Calculated properties

Calculations on the (10-10) face of 2H-gallium(III) antimonide (11.4 Å slab) with r2SCAN yield a ⟨dNN⟩ of 2.625 Å, a geometric slab thickness excluding atomic radii of 9.308 Å and a separation of the closest pair of atoms of 2.572 Å. When bulk BAs (F-43m) is measured, the smallest direct gap is 4.12 eV (298 K, ellipsometry). With LDA, we obtain for a sheet of BAs in P3m1 (2 layers) a calculated direct band gap of 0.633 eV. With HSE06@PBE, we obtain for the (110) face of zincblende Si0.5Ge0.5 (hydrogen-terminated film, 6.0 Å thick) an IP of 5.1 eV. Calculations on TiNbO4 in Cm with PET-OMat-S (machine-learned potential) yield a cell volume per atom of 13 Å³ per atom. With r2SCAN+rVV10, we obtain for the (0001) surface of In in P63/mmc (19.4 Å film) a N(E) within ~0.2 eV of EF of 0.460 states/eV per atom. With LDA, we obtain for a sheet of AlGaTe2 an EA of 3.9 eV. With PBEsol, we obtain for a freestanding sheet of silicon(IV) selenide (SiSe2) an EA of 3.3 eV. With LDA, we obtain for a neutral As vacancy (site 2 of 2) in In4PAs3 in I-42m (32-atom cell) a calculated ε(lowest unoccupied) − ε(highest occupied) of 0.000 eV. With PBE+D3(BJ), we obtain for a freestanding sheet of beta-gallium monosulfide (2L) an EA of 3.8 eV. With LDA, we obtain for a tin substitutional on antimony (Sn_Sb) in CuPt-ordered GaAs0.5Sb0.5 in No. 160 (14.3% Sn-doped) a N(E) within ~0.4 eV of EF of 0.145 states/eV per atom. Calculations on the (11-20) face of In2GaAs3 in No. 156 (4.2 Å slab) with r2SCAN (remark: doubtful: it includes the strain energy of another functional's geometry) yield an E_surf of 0.5 J/m^2. With r2SCAN, we obtain for a neutral zinc vacancy (V_Zn) in ordered Mg0.5Zn0.5O in No. 166 (28-atom supercell under -3% (0001) biaxial strain ({111} of the parent cubic lattice), pure-element chemical potentials) (remark: doubtful: it includes the strain energy of another functional's geometry) a formation enthalpy of 5.4 eV. With PET-OMat-S (machine-learned potential), we obtain for CoNiCu in No. 44 a cell volume per atom of 11 Å³ per atom. Calculations on Pb3Cd2S3Te2 in No. 160 with PET-OMAD-S (machine-learned potential) yield a polycrystalline shear modulus in the Voigt-Reuss-Hill approximation of 20.10 GPa, an E_VRH of 53.82 GPa, a C11 of 79.60 GPa, a C12 of 44.78 GPa, a C13 of 44.26 GPa and a C33 of 76.20 GPa. Calculations on the (111) surface of Fe3Ge in Pm-3m (6.3 Å film) with r2SCAN yield a max. atomic spin moment ms of 2.813 μB. With r2SCAN+D3(BJ), we obtain for a freestanding sheet of rhombohedral bismuth triselenide in No. 166 (2L) a cleavage energy Ecl of 0.3 J/m^2.